K3H2F in I4/mmm, No. 139 by B1WC => calculated widest gap near the Fermi level 5.070 eV, calculated gap between filled and empty levels 5.070 eV
TiSiO4 in F-43m, No. 216, Ga_Si defect, site fraction 1/4 by r2SCAN => lattice constant a 8.015 Å, mean distance from the doped site to its 4 nearest neighbours 1.812 Å, change in volume per atom 4.532 %
Co8RuFeZr2 in P-4m2, No. 115 by SOGGA11 => net magnetic moment 1.16 μB per atom
Cd9Se3Te5S in P3, No. 143, pair in the far arrangement by OFR2 (remark: doubtful: it includes the strain energy of another functional's geometry) => interaction energy of the pair (negative for attraction) 0.015 eV
NbTiSb (100) in I4mm, No. 107, 7.0 Å thick film by PET-MAD-S 1.6 (machine-learned potential) => surface energy 1.87 J/m²
HgZn3Mg6S2Te8 in Cm, No. 8 by HSE06 => mean electron effective mass 0.22 electron masses
CuAg5 in Amm2, No. 38 by vdW-DF2 (remark: doubtful: it includes the strain energy of another functional's geometry) => formation energy 0.15 eV per atom
Bi2In2Ba2P in C2/m, No. 12 by PBEsol => lowest optical phonon at the zone centre (negative if imaginary) 35.09 cm⁻¹